Calculated properties

| Compound | Case | Theory | Remark | Core-level Ga 2p binding-energy shift (relative to its element's mean in the defect-free film) [eV] |
|---|---|---|---|---|
| amorphous In-Ga oxide (In:Ga = 1:5) | Ga atom (with a share of the trapped electrons; neighbours O at 1.86, 1.90 and 1.99 Å; nearest metal Ga at 2.41 Å; 3.02 Å from the defect) at interstitial H (charge -1; as a hydroxyl; nearest metals Ga at 2.6 Å, Ga at 2.7 Å, Ga at 2.8 Å, Ga at 2.9 Å and Ga at 3.0 Å) | r2SCAN ΔSCF | not checked against measurements; a learned potential made the glass; metals trap two of the electrons, and in HSE06 such forms are almost never as stable as charge +1; includes a lasting rearrangement of the glass; without the cell's charged background, about 0.2 eV higher per unit of positive charge | -0.56 |
| a-In–Ga–Zn–O with cation ratio In:Ga:Zn = 1:4:1 | Ga atom (neighbours O at 1.84, 1.86 and 1.95 Å; H at 1.56 Å; nearest metal Zn at 2.81 Å; 1.56 Å from the defect) at an O vacancy holding two H (charge 0; as two H on metals; the missing O was bonded to 1 In, 1 Ga and 1 Zn; nearest metals Ga at 1.7 Å, Zn at 2.1 Å, In at 2.3 Å, Ga at 3.3 Å and Ga at 3.7 Å) | LAK ΔSCF on r2SCAN geometries | not checked against measurements; a learned potential made the glass | 0.14 |